Computed values

Calculations on LaPd3Zn9 (C2/m) with r2SCAN meta-GGA yield a R(450 nm) of 57 %, a R(550 nm) of 63 %, a R(633 nm) of 67 % and a R(650 nm) of 68 %.
With r2SCAN meta-GGA, we obtain for ZnAu$_{2}$Mg (P4/mmm) a R(450 nm) of 83 %, a R(550 nm) of 81 %, a R(633 nm) of 75 % and a R(650 nm) of 75 %.
With r2SCAN meta-GGA, we obtain for Sr2Pt3AgGe4 (P-4m2) a R(450 nm) of 46 %, a R(550 nm) of 59 %, a R(633 nm) of 66 % and a R(650 nm) of 67 %.
With r2SCAN meta-GGA, we obtain for PtHf$_{2}$P (P2$_{1}$/m) a R(450 nm) of 41 %, a R(550 nm) of 43 %, a R(633 nm) of 45 % and a R(650 nm) of 45 %.
With r2SCAN meta-GGA, we obtain for La2Zn15In2 (R-3m) a R(450 nm) of 71 %, a R(550 nm) of 70 %, a R(633 nm) of 68 % and a R(650 nm) of 67 %.
Calculations on LaAuSi2 (Cmcm) with r2SCAN meta-GGA yield a R(450 nm) of 49 %, a R(550 nm) of 50 %, a R(633 nm) of 56 % and a R(650 nm) of 56 %.
With r2SCAN meta-GGA, we obtain for LaAg2In3 (Immm) a R(450 nm) of 59 %, a R(550 nm) of 64 %, a R(633 nm) of 69 % and a R(650 nm) of 69 %.
With r2SCAN meta-GGA, we obtain for Hf$_{4}$C$_{2}$As (Cmcm) a R(450 nm) of 38 %, a R(550 nm) of 41 %, a R(633 nm) of 48 % and a R(650 nm) of 49 %.
Calculations on RuNpBa$_{2}$O$_{6}$ (Fm$\bar{3}$m) with r2SCAN+U yield a R(450 nm) of 14 %, a R(550 nm) of 11 %, a R(633 nm) of 6 % and a R(650 nm) of 4 %.
With r2SCAN meta-GGA, we obtain for Mn$_{3}$Ti$_{2}$Si (P6$_{3}$/mmc) a R(450 nm) of 54 %, a R(550 nm) of 55 %, a R(633 nm) of 58 % and a R(650 nm) of 59 %.
Calculations on Ru$_{3}$MgB$_{4}$ (Cmcm) with r2SCAN meta-GGA yield a R(450 nm) of 48 %, a R(550 nm) of 46 %, a R(633 nm) of 47 % and a R(650 nm) of 47 %.
Calculations on Sn$_{3}$Ca$_{2}$Sr$_{5}$N$_{2}$ (Cmmm) with r2SCAN meta-GGA yield a R(450 nm) of 39 %, a R(550 nm) of 40 %, a R(633 nm) of 37 % and a R(650 nm) of 37 %.
With r2SCAN meta-GGA, we obtain for Sn$_{3}$GaPt$_{4}$Y$_{2}$ (P$\bar{4}$m2) a R(450 nm) of 39 %, a R(550 nm) of 42 %, a R(633 nm) of 48 % and a R(650 nm) of 50 %.
With r2SCAN meta-GGA, we obtain for Ru$_{2}$ScSi (Fm$\bar{3}$m) a R(450 nm) of 43 %, a R(550 nm) of 48 %, a R(633 nm) of 41 % and a R(650 nm) of 39 %.
Calculations on CeO (Fm-3m) with r2SCAN+U yield a R(450 nm) of 55 %, a R(550 nm) of 45 %, a R(633 nm) of 58 % and a R(650 nm) of 61 %.
Calculations on BiIn$_{2}$Pd$_{8}$ (C2/m) with r2SCAN meta-GGA yield a R(450 nm) of 52 %, a R(550 nm) of 56 %, a R(633 nm) of 60 % and a R(650 nm) of 60 %.
Calculations on Sr2Pt2Zn3 (C2/m) with r2SCAN meta-GGA yield a R(450 nm) of 41 %, a R(550 nm) of 54 %, a R(633 nm) of 59 % and a R(650 nm) of 61 %.
With r2SCAN meta-GGA, we obtain for Al$_{2}$V$_{4}$CN (P$\bar{3}$m1) a R(450 nm) of 49 %, a R(550 nm) of 47 %, a R(633 nm) of 40 % and a R(650 nm) of 39 %.
Calculations on Ti6IrSe2 (P-62m) with r2SCAN meta-GGA yield a R(450 nm) of 52 %, a R(550 nm) of 59 %, a R(633 nm) of 62 % and a R(650 nm) of 62 %.
With r2SCAN meta-GGA, we obtain for In$_{3}$Ir$_{5}$ (Cmmm) a R(450 nm) of 55 %, a R(550 nm) of 56 %, a R(633 nm) of 61 % and a R(650 nm) of 61 %.
With r2SCAN meta-GGA, we obtain for NbSnS$_{2}$ (P6$_{3}$/mmc) a R(450 nm) of 43 %, a R(550 nm) of 37 %, a R(633 nm) of 43 % and a R(650 nm) of 46 %.
With r2SCAN meta-GGA, we obtain for AuPt$_{4}$Fe$_{5}$ (P4/mmm) a R(450 nm) of 56 %, a R(550 nm) of 59 %, a R(633 nm) of 57 % and a R(650 nm) of 57 %.
With r2SCAN meta-GGA, we obtain for Cu$_{3}$Ni (Cmmm) a R(450 nm) of 61 %, a R(550 nm) of 67 %, a R(633 nm) of 70 % and a R(650 nm) of 70 %.
Calculations on CuAl2-type iron distannide with r2SCAN meta-GGA yield a R(450 nm) of 68 %, a R(550 nm) of 62 %, a R(633 nm) of 63 % and a R(650 nm) of 62 %.
Calculations on RhNi$_{4}$Hf (F$\bar{4}$3m) with r2SCAN meta-GGA yield a R(450 nm) of 59 %, a R(550 nm) of 61 %, a R(633 nm) of 61 % and a R(650 nm) of 62 %.
Calculations on ZrSrTe$_{4}$ (Cmcm) with r2SCAN+rVV10 yield a R(450 nm) of 38 %, a R(550 nm) of 41 %, a R(633 nm) of 36 % and a R(650 nm) of 38 %.
Calculations on Ag$_{2}$Rb$_{3}$F$_{6}$ (I4/mmm) with r2SCAN meta-GGA yield a R(450 nm) of 2 %, a R(550 nm) of 3 %, a R(633 nm) of 5 % and a R(650 nm) of 6 %.
Calculations on AgCu$_{7}$ (Fmmm) with r2SCAN meta-GGA yield a R(450 nm) of 57 %, a R(550 nm) of 66 %, a R(633 nm) of 72 % and a R(650 nm) of 74 %.
With r2SCAN meta-GGA, we obtain for LaIr4In (F-43m) a R(450 nm) of 57 %, a R(550 nm) of 70 %, a R(633 nm) of 68 % and a R(650 nm) of 68 %.
With r2SCAN meta-GGA, we obtain for Al$_{2}$Ba (Fd$\bar{3}$m) a R(450 nm) of 60 %, a R(550 nm) of 56 %, a R(633 nm) of 62 % and a R(650 nm) of 64 %.
With r2SCAN meta-GGA, we obtain for Al$_{11}$IrY (C2/m) a R(450 nm) of 69 %, a R(550 nm) of 72 %, a R(633 nm) of 74 % and a R(650 nm) of 74 %.
With r2SCAN+U, we obtain for UBa$_{6}$O$_{8}$ (Fm$\bar{3}$m) a R(450 nm) of 8 %, a R(550 nm) of 8 %, a R(633 nm) of 4 % and a R(650 nm) of 7 %.